| compound | space group | method | remark | lowest Γ-point phonon frequency excluding acoustic modes (imaginary reported as negative) [1/cm] |
|---|---|---|---|---|
| LaRu₂SiAs | I4mm | PET-OMAD-S (machine-learned potential) | - | 101.4 |
| Hf₂MnIr | P4/mmm | PET-OMat-S (machine-learned potential) | - | 91.76 |
| Fe₆ZrGe₄ | R3̄m | PET-OMat-S (machine-learned potential) | not the ground state | 72.93 |
| SnHg3Se4 | I-42m | PBEsol | - | 15.08 |
| Ni8Ga2Sb | C2/m | PBEsol | - | 109.1 |
| RbFeO₆I | P312 | PBEsol | - | 68.56 |
| ScTiIrNi | F-43m | MACE-MPA-0 (machine-learned potential) | - | 88.21 |
| Sr₆GeN₂ | C2/m | PET-OMat-S (machine-learned potential) | - | 53.36 |
| PbMn2O6 | P-31m | CHGNet 0.3.0 (machine-learned potential) | not the ground state | 131.1 |
| CoAgCu₅ | R3m | MACE-MPA-0 (machine-learned potential) | - | 42.48 |
| TlSbO4 | Cmmm | SOGGA | - | 20.11 |
| titanium orthosilicate | P4̄2₁m | SevenNet-0 (machine-learned potential) | - | 157.8 |
| Pd₂Cu₂Sn | C2/m | PBEsol | - | 99.81 |
| Ti₅PdSb₂ | I4/mcm | SevenNet-l3i5 (machine-learned potential) | - | 39.18 |
| KBaSb | P6₃/mmc | PET-OMAD-S (machine-learned potential) | - | 62.16 |
| lanthanum dititanate | C2/m | MACE-MPA-0 (machine-learned potential) | - | 72.18 |
| Sr₃AgIn | Cmcm | PET-MAD-S 1.6 (machine-learned potential) | - | 33.98 |
| AgCdInS3 | Cm | PET-OMat-S (machine-learned potential) | - | 34.58 |
| VRuCoGa | F4̄3m | PBEsol | - | 198.5 |
| Au₅Ag₂Al | Pbam | PET-OMAD-S (machine-learned potential) | - | 24.75 |
| TiHf₂NbC₄ | R3m | PET-OMAD-S (machine-learned potential) | - | 107.7 |
| SrMg2CrN4 | Pmn21 | PBEsol | - | 85.66 |
| Y₄PdNi | C2/c | PET-OMat-S (machine-learned potential) | - | 31.54 |
| TaMoO₄ | Cmmm | PBEsol | - | 126.8 |